Calculated properties

compound & symmetry & theory & result \\
\hline
CsGeSbI6 & P312, No. 149 & HSE06 & volume 51.0 Å³/atom \\
Co3PtNi2 intermetallic & I4_1/amd, No. 141 & EAM (force field) & lowest optical phonon at the zone centre (negative if imaginary) 75.25 cm⁻¹ \\